Calculated properties

crystal, space group, case, method, remark, result
single Ge adatom on Si(100)-(2×1):Cl (1 Cl per Si dimer atom), -, -, HSE06+D3(BJ)//r²SCAN+rVV10, "not checked against measurements; the adatom is metastable, as it's lower once it enters or rearranges the surface", "adatom adsorption energy E_ads (gas-phase atom as zero, negative if bound) -1.722 eV"
bare (001)-oriented monoclinic ZrO2 surface, -, "ordered monolayer of the phosphonic acid C10H6F17O3P (R-PO(OH)2 → RPO3H* + H*, R = 1H,1H,2H,2H-perfluorodecyl, H* on a surface anion), surface density 2.48 molecules per nm², 2 in each cell", optB88-vdW on rev-vdW-DF2 geometries, "not checked against measurements; the surface may rebuild to a lower form; protons moved, so the layer isn't quite the equation's product; includes a rearrangement of the surface", "ΔE_rxn per molecule (vs uncoated surface + gas, negative if favourable) -4.82 eV"
diffusion of the pair of substitutional Ag and a vacancy on Al sites along the coincidence interface of Al3Sc(111) with O-terminated α-quartz SiO2(0001), -, "matched at 3:4 surface cells, rotated by 30°, SiO2 strained by 1.7% and 1.7%", RPBE, the same calculation in r2SCAN missed its lab check; an idealized interface; a lower structure may exist, "barrier height for diffusive migration along [10-1] 1.96 eV; barrier height for diffusive migration along [-12-1] 1.96 eV; lowest activation energy for migration along the boundary minus that in the bulk 1.00 eV; migration barrier in the easiest direction minus the bulk's, plus the segregation energy -0.81 eV"
α-Ga2O3, R-3c, Cd on Ga's site, r²SCAN, this charge state isn't settled, Bader charge of the Cd atom in charge state +1 1.47 e; Bader charge of the Cd atom in charge state -1 1.31 e
NH3-facilitated splitting of the Si–N linkage of Si(NH2)(OH)2-NHSiH3 (a molecular model of silicon nitride) by water in aqueous media, -, "3 added explicit waters, c(etchant) = 1 mol/L, along the associative path", r²SCAN-D4/SMD//B3LYP-D4, this method missed its lab check, "fourth transition-state free energy with respect to infinitely separated reactants (hydrogen transfer, 25 °C) 18.9 kJ/mol; Gibbs free energy change from the separated reactants to the fourth intermediate (an adduct) at 25 °C 9.5 kJ/mol; Gibbs free energy of the product complex relative to the separated reactants at 25 °C -20.9 kJ/mol"
"indium zinc oxide (amorphous, 1 In per 2 Zn)", -, "O atom (bonded to 1 In and 3 Zn; 3.58 Å from the defect) at interstitial H (charge -1; as a hydroxyl; nearest metals Zn at 2.5 Å, Zn at 2.7 Å, In at 2.8 Å, Zn at 2.8 Å and In at 3.1 Å)", LAK on r²SCAN geometries, "such values missed their lab check; a learned potential made the glass; it may ionize in a larger cell; metals trap two of the electrons, and in HSE06 such forms are almost never as stable as charge +1; includes a lasting rearrangement of the glass", ¹⁷O quadrupolar coupling constant C_Q 0.96 MHz
"gallium zinc oxide (amorphous, 1 Ga per 1 Zn)", -, "Ga atom (with a share of the trapped electrons; neighbours O at 1.89, 1.89 and 1.90 Å; nearest metal Zn at 2.51 Å; 3.22 Å from the defect) at interstitial H (charge -1; as a hydroxyl; nearest metals Zn at 2.5 Å, Ga at 2.5 Å, Zn at 2.5 Å, Ga at 2.6 Å and Ga at 3.0 Å)", HSE06 on r²SCAN geometries, such values missed their lab check; a learned potential made the glass; metals trap two of the electrons; includes a lasting rearrangement of the glass, ⁷¹Ga quadrupolar coupling constant C_Q -13.9 MHz; asymmetry η_Q of the quadrupole coupling tensor 0.43
wet-etch step in which aqueous OH⁻ cleaves the SiC or SiCO model cluster SiF3-CH2Si(OH)3 at the Si-C bond, -, "3 added explicit waters, c(etchant) = 1 mol/L, along the associative path", ωB97M-V/C-PCM//B3LYP-D4, this method missed its lab check; the change with temperature is unreliable, log10(k_Eyring/s⁻¹) per bond at 80 °C with 1 mol/L etchant -8.7